Calculated properties

With PBEsol, we obtain for Tl substituting for Al (next to 2 Al and 10 Pt) in Pt5Al3 in Pbam (1 in 12) a density of states N(E) averaged over approximately E$_F$ ± 0.4 eV of 0.290 states/eV per atom.
Calculations on trirutile Ta$_2$VO$_6$ with PBEsol+DMFT (remark: not the ground state) yield a largest persistent d-electron local moment in the paramagnet of 2.893 μB and a largest instantaneous d-electron local moment of 2.995 μB.
With BEEF-vdW, we obtain for the point defect $\mathrm{Cd_{Al}}$ in Pd$_2$CuAl$_4$ in P4/mmm (substitution level 1/16) a density of states N(E) averaged over approximately E$_F$ ± 0.4 eV of 0.308 states/eV per atom.
Calculations on VPd in Pnma with PBEsol yield a lowest optical phonon frequency at Γ (imaginary shown as negative) of 77.77 cm⁻¹.
With HSE12, we obtain for a LaPdAuSn$_2$(100) slab in P4/nmm (d$_{slab}$ = 6.9 Å) a calculated band gap of 0.00 eV.
Calculations on SrPd3Ag2 in P6/mmm with BEEF-vdW yield a density of states N(E) averaged over approximately E$_F$ ± 0.4 eV of 0.394 states/eV per atom.
With WC, we obtain for TaNi in P4/nmm (remark: doubtful: it includes the strain energy of another functional's geometry) a ΔH$_f$ of -0.26 eV per atom.
Calculations on a SrAg$_4$(100) slab in I4/mmm (d$_{slab}$ = 4.3 Å) with PBEsol (remark: doubtful) yield a vacuum work function of 3.90 eV.
With r2SCAN, we obtain for ZrNb2VN4 in Imm2 a density of states N(E) averaged over approximately E$_F$ ± 0.2 eV of 0.413 states/eV per atom.
With r2SCAN, we obtain for ordered In$_{0.8}$Ga$_{0.2}$P$_{0.8}$As$_{0.2}$ in Imm2 a hole effective mass (harmonic mean over directions) of 0.175 m_e.
Calculations on RhCo in C2/m with PBEsol yield an atomic volume of 12.0 Å³ per atom.
Calculations on a V$_4$CrMn$_3$(110) slab in P4/mmm (d$_{slab}$ = 6.0 Å) with r2SCAN (remark: doubtful) yield a vacuum work function of 4.77 eV.
Calculations on a LiNbFeSn(110) slab in F$\bar{4}$3m (d$_{slab}$ = 8.6 Å) with PBEsol yield a maximum local spin moment of 1.709 μB.
With PBEsol, we obtain for a V$_4$AgTe$_8$(001) slab in F$\bar{4}$3m (d$_{slab}$ = 10.9 Å) a density of states N(E) averaged over approximately E$_F$ ± 0.2 eV of 0.555 states/eV per atom, a spin polarization P close to the Fermi level of 36.53 % and a maximum local spin moment of 1.667 μB.
Calculations on an ordered Cd$_{0.5}$Zn$_{0.5}$S$_{0.5}$Se$_{0.5}$(010) slab in Pm (d$_{slab}$ = 6.0 Å) with HSE06 yield a conduction band minimum below the vacuum level of 3.48 eV.
Calculations on a Co$_2$GaGe$_2$(0001) slab in P$\bar{3}$m1 (d$_{slab}$ = 9.4 Å) with LDA yield a density of states N(E) averaged over approximately E$_F$ ± 0.2 eV of 0.533 states/eV per atom.
Calculations on the neutral point defect $\mathrm{V_{Ta}}$ in TiTaCo$_2$Al$_4$ in Pmm2 (supercell of 32 atoms) with HSEsol+SOC yield a density of states N(E) averaged over approximately E$_F$ ± 0.4 eV of 0.300 states/eV per atom.
Calculations on the point defect $\mathrm{Mo_{Pt}}$ in PtTe in R$\bar{3}$m (substitution level 1/14) with r²SCAN+rVV10 yield a unit-cell edge length a of 3.975 Å, a c-axis lattice parameter of 20.22 Å, a mean dopant–neighbour distance over the 6 closest atoms of 2.669 Å and a lattice volume change on a per-atom basis of 0.507 %.
Calculations on IrPtNi$_3$Al$_5$ in P4mm with r2SCAN yield a unit-cell edge length a of 2.911 Å, a c-axis lattice parameter of 14.91 Å, a ρ$_{calc}$ of 9.178 g/cm3, a mean distance to the closest neighbouring atom of 2.525 Å and a closest atom–atom distance of 2.486 Å.
With r²SCAN+rVV10, we obtain for an Ir$_2$CoAl$_4$(0001) slab in R$\bar{3}$m (d$_{slab}$ = 6.6 Å) a vacuum work function of 4.49 eV.
Calculations on the neutral point defect $\mathrm{V_{C}}$ (site 2 of 4) in WSi$_5$C$_6$ in Pmm2 (48-atom supercell, referenced to the pure elements) with PET-MAD-S 1.6 (machine-learned potential) yield a formation energy of 4.44 eV.
Calculations on a La$_4$Ir$_2$Rh(110) slab in C2/m (d$_{slab}$ = 12.2 Å) with v2-sregTM yield a calculated band gap of 0.00 eV.
Calculations on Ca$_2$Zn$_3$Ge in Pmc2$_1$ with PET-OMAD-S (machine-learned potential) yield an atomic volume of 19.9 Å³ per atom.
With r²SCAN+D3(BJ), we obtain for the neutral point defect $\mathrm{V_{Hf}}$ (site 2 of 2) in ordered Hf$_{0.8}$Zr$_{0.2}$Se$_2$ in C2/m (45-atom supercell, referenced to the pure elements) (remark: doubtful: the cell, or its vacuum, may be too small for this result) a formation energy of 7.55 eV.
With PBEsol, we obtain for Cu$_4$Tl$_3$InTe$_8$ in C2 an atomic volume of 30.4 Å³ per atom.
With HSE06, we obtain for the (110) surface of zircon-type ScVO4 in I41/amd (7.2 Å film) a mean distance to the closest neighbouring atom of 1.765 Å, a slab thickness d between the centres of the outermost atoms of 6.683 Å and a closest atom–atom distance of 1.690 Å.
With r2SCAN, we obtain for the point defect $\mathrm{Te_{Se}}$ (4-fold site) in Co$_4$GaSe$_8$ in I$\bar{4}$m2 (substitution level 1/16) a unit-cell edge length a of 7.148 Å, a c-axis lattice parameter of 10.13 Å, a mean dopant–neighbour distance over the 4 closest atoms of 2.551 Å and a lattice volume change on a per-atom basis of 1.996 %.
With OFR2, we obtain for the point defect $\mathrm{Cr_{Ge}}$ in A15 V$_3$Ge (12.5% Cr substitution) a density of states N(E) averaged over approximately E$_F$ ± 0.4 eV of 1.139 states/eV per atom.
Calculations on a (010) thin film of Sc$_6$Au$_5$Ag (~7 Å thick ({110} of the parent cubic lattice), outermost Au replaced by Cu) with PBEsol yield a vacuum work function of 3.40 eV.
Calculations on CaMg$_3$Ti$_4$O$_{12}$ in Pm with MACE-MPA-0 (machine-learned potential) yield an atomic volume of 10.6 Å³ per atom.
Calculations on the Heusler ErPd2In(110) surface (4.7-Å-thick slab) with CHGNet 0.3.0 (machine-learned potential) yield a γ$_{surf}$ of 0.59 J/m2.
Calculations on the point defect $\mathrm{Si_{Ga}}$ in Sc$_{10}$Ga$_3$As$_3$ in P$\bar{6}$2m (substitution level 1/6) with r2SCAN yield a substitution energy E$_{sub}$ of -0.51 eV.